crystal	symmetry	case	functional	result
Fe₆CoPt intermetallic	Pmmm	nickel-for-cobalt substitution, substitution level 1/4	r2SCAN	cell length a 2.886 Å; unit-cell parameter b 4.141 Å; c 8.233 Å; mean dopant–neighbour distance over the 8 closest atoms 2.489 Å; ΔV_atom/V_atom 0.166 %
silver copper fluoride AgCuF₆	R3̄	-	r2SCAN	cell length a 5.027 Å; c 13.69 Å